Simulation summary

Within r2SCAN+D3(BJ)-ATM, La₂AgCu₃As₄ (No. 115) is found to have a mean density of states in a window of roughly ±0.4 eV centred on EF of 0.186 states/eV per atom. NbB₃ (No. 15) was studied in vdW-DF3-opt2, where its mean density of states in a window of roughly ±0.4 eV centred on EF equals 0.250 states/eV per atom. Within DFT-PBEsol, Y₃Si (No. 62) is found to have a mean density of states in a window of roughly ±0.4 eV centred on EF of 1.240 states/eV per atom. Within hybrid DFT (HSE06), a neutral tantalum vacancy (VTa) (site 1 of 2) in TaSi₂C₃ (No. 8) (cell size N_atoms = 36) is found to have a mean density of states in a window of roughly ±0.4 eV centred on EF of 0.140 states/eV per atom. Within DFT-PBEsol, a neutral W vacancy in NbWSiC3 (P3m1) (24-atom cell) (remark: doubtful: the average over energy may be far from the value at the Fermi level itself, and can even change the other way) is found to have a mean density of states in a window of roughly ±0.4 eV centred on EF of 0.438 states/eV per atom. Within DFT (r2SCAN), TaNbInC (No. 187) is found to have a mean density of states in a window of roughly ±0.4 eV centred on EF of 0.402 states/eV per atom. Within WC, Sr₄MoVO₈ (No. 65) is found to have a mean density of states in a window of roughly ±0.4 eV centred on EF of 0.300 states/eV per atom, a degree of spin polarisation around EF of 40.93 % and a maximum atom-resolved spin moment of 1.168 μB. Within DFT-PBEsol, Cu₆InO₈ (No. 225) is found to have a mean density of states in a window of roughly ±0.4 eV centred on EF of 0.448 states/eV per atom. Within r2SCAN-L, Ru₅CuAl₆ (No. 12) is found to have a mean density of states in a window of roughly ±0.4 eV centred on EF of 0.525 states/eV per atom. Within BEEF-vdW, Nb substituting for Ti in Mg2TiIr5B2 (P4/mbm) (1 in 4) is found to have a mean density of states in a window of roughly ±0.4 eV centred on EF of 0.215 states/eV per atom. A neutral Y vacancy in Y4Si3 (I-43d) (28-atom cell) was studied in vdW-DF, where its mean density of states in a window of roughly ±0.4 eV centred on EF equals 0.544 states/eV per atom. A neutral Pd vacancy in HfPdSn (P63mc) (36-atom cell) was studied in r2SCAN+SOC, where its mean density of states in a window of roughly ±0.4 eV centred on EF equals 0.234 states/eV per atom.